Calculated properties

Task: estimate the GGA-PBEsol result for Ba2CoPO6 in Fm-3m (spins ferromagnetic).
Answer: volume 11.5 Å³ per atom

Measurements on unstrained SiC (cubic, F-43m) find a smallest direct gap of 6.0 eV (300 K).
Task: estimate the HSE result for 87R-silicon carbide (+1.5% axial strain in the [1-100] direction).
Answer: calculated smallest direct gap 4.048 eV, energy relative to the unstrained cell 3.535 meV/atom and uniaxial stress, positive in tension 7.316 GPa

Q: What does DFT-LDA give for PbSnO3 in C2/m (remark: doubtful: it includes the strain energy of another functional's geometry)?
A: The energy relative to the Fd-3m structure is -85.35 meV/atom.

Task: estimate the PET-OMat-S+D3(BJ) (machine-learned potential) result for ordered Rb0.5K0.5Br0.5I0.5 in P4/mmm, No. 123 ((110)-plane biaxial strain: +1.6%, cell clamped out of plane).
Answer: energy relative to the unstrained cell 2.305 meV/atom and mean in-plane stress, positive in tension 0.513 GPa